When a surface W atom (bonded to 10 W, and to 2 C and Ru of the adsorbate; 0.1 Å above the adsorbate-free surface's top heavy atom) beside intact adsorbed Ru(EtCp)2 on clean W(110) (coverage 0.88 per nm²) is calculated with r²SCAN ΔSCF on r²SCAN+rVV10 geometries (remark: its lab check passed, but had no case like this; partly dissociated, with a bond stretched by over 18%), the W 4f7/2 BE shift from the substrate signal is 0.16 eV, the W 4f7/2 XPS shift due to initial-state effects, measured from the substrate's own peak is 0.22 eV and the final-state term of ΔEB(W 4f7/2) relative to the substrate peak is -0.06 eV.